- CdSb-type zinc monoantimonide, Ge at the Sb position, 1 in 16: DFT (PBEsol) substitutional energy 0.52 eV
- orthorhombic lanthanum scandate in Pnma, Sr at the La position, 1 in 8: DFT (PBEsol) substitutional energy 3.66 eV
- Al13Os4 in P-1, Fe substituting for Al (site 7 of 7), 1 in 26: DFT (PBE) substitutional energy 0.70 eV
- monoclinic SnSi2O6 in C2, vanadium at the Sn position, 1 in 4: r2SCAN meta-GGA (remark: doubtful: it includes the strain energy of another functional's geometry) substitutional energy -2.67 eV
- orthorhombic Al2Mg in Cmcm, Cd at the Al position (next to 6 Al and 6 Mg), 1 in 24: DFT (PBE) substitutional energy 0.07 eV
- rhombohedral ordered Mg0.4Zn0.6O in R3m, S at the O position (site 2 of 5), 1 in 15: DFT (PBE) substitutional energy 2.21 eV
- trigonal AlInScN3 in P3m1, O at the N position (next to 3 Al and 3 Sc), 1 in 12: RPBE (remark: doubtful: it includes the strain energy of another functional's geometry) substitutional energy -1.81 eV
- trigonal Zr2CN in P-3m1, B at the C position (site 2 of 2), 1 in 9: DFT (PBE) substitutional energy 1.10 eV
- Y2ScInN4 in I-4m2, Si substituting for In, 1 in 4: DFT (PBEsol) substitutional energy -0.36 eV
- tetragonal LaLiSb2 in P4/nmm, Ba at the La position, 1 in 8: DFT (PBEsol) substitutional energy 1.25 eV
- In3PAs2 in Pmm2, S substituting for P, 1 in 4: DFT (PBEsol) (remark: doubtful) substitutional energy -0.21 eV
- TiCrP in P-62m, Cu substituting for Cr, 1 in 9: r2SCAN meta-GGA substitutional energy 0.57 eV
- hexagonal WNbS4 in P-6m2, Ta at the Nb position, 1 in 4: MACE-MPA-0 (machine-learned potential) (remark: doubtful: it includes the strain energy of another functional's geometry) substitutional energy -0.27 eV
- hexagonal NbMoS2Se2 in P-6m2, Bi at the Se position, 1 in 8: DFT (PBE) (remark: doubtful: it includes the strain energy of another functional's geometry) substitutional energy 1.41 eV
- trigonal ordered Mg0.5Zn0.5O in P3m1, Li at the Zn position (site 2 of 2), 1 in 8: DFT (PBEsol) substitutional energy 0.69 eV
- trigonal Sn2SiGe3 in P3m1, Al at the Sn position (next to 4 Sn), 1 in 12: MACE-MPA-0 (machine-learned potential) substitutional energy -0.10 eV
- layered hexagonal aluminum nitride, S at the N position, 1 in 24: DFT (PBEsol) substitutional energy 5.67 eV
- hexagonal ordered W0.25Mo0.75S2 in P-6m2, Se at the S position (site 1 of 4), 1 in 24: DFT (PBE) (remark: doubtful: it includes the strain energy of another functional's geometry) substitutional energy 0.41 eV
- zinc-blende Si0.5Ge0.5, Bi at the Si position, 1 in 27: MACE-MPA-0 (machine-learned potential) substitutional energy 0.98 eV
- trigonal Nb2HfCN2 in P-3m1, B at the C position, 1 in 4: DFT (PBEsol) substitutional energy 0.11 eV
- cubic perovskite lithium barium fluoride, Co at the Li position, 1 in 8: MS2 (remark: doubtful: it includes the strain energy of another functional's geometry) substitutional energy 4.79 eV
- cubic AlRu2Nb in Fm-3m, Zn at the Al position, 1 in 8: DFT (PBEsol) substitutional energy 1.37 eV
- rhombohedral ordered Ta0.5Nb0.5C in R-3m, W at the Ta position, 1 in 8: r2SCAN meta-GGA substitutional energy 1.87 eV
- trigonal Al4TeSeS2 in P3m1, Sn at the Al position (site 3 of 4), 1 in 16: DFT-LDA substitutional energy 1.79 eV
- In3GaS4 in P3m1, Sn substituting for In (site 3 of 3), 1 in 12: PBE+D3(BJ) substitutional energy 1.21 eV
- monoclinic ordered Sn0.25Ge1.75C in Cm, P at the Ge position (site 1 of 7), 1 in 21: PET-MAD-S 1.6 (machine-learned potential) substitutional energy 0.77 eV
- rhombohedral TaZrC2 in R-3m, Ti at the Ta position, 1 in 7: DFT (PBEsol) substitutional energy -0.32 eV
- rhombohedral SnCSi6 in R3m, Al at the C position, 1 in 4: LAK (remark: doubtful: it includes the strain energy of another functional's geometry) substitutional energy -1.58 eV
- trigonal MoTaS2Se2 in P3m1, N at the S position (next to 3 Ta), 1 in 8: PBE+D3(BJ) substitutional energy 1.13 eV
- monoclinic GeSi2N4 in P21/m, C at the N position (site 3 of 4), 1 in 16: SevenNet-l3i5 (machine-learned potential) substitutional energy 3.08 eV
- Li2TiWO6 in R3, Ta substituting for W, 1 in 4: LAK (remark: doubtful: it includes the strain energy of another functional's geometry) substitutional energy -0.14 eV
- trigonal SnSi5C6 in P3m1, Al at the Sn position, 1 in 4: PBEsol+D3 (remark: doubtful: it includes the strain energy of another functional's geometry) substitutional energy -2.08 eV